Computed values

| crystal | symmetry | case | method | result |
|---|---|---|---|---|
| tetragonal SrGeN2 | I-42d | neutral Ge monovacancy, 32-atom cell, μi = μi(pure element) | DFT (r2SCAN) | E_form 7.6 eV |
| Hf2Pt3Pd | - | (110)-oriented film, t ≈ 7 Å, outermost Pd atoms replaced with Au | DFT (r2SCAN) | work function 4.5 eV |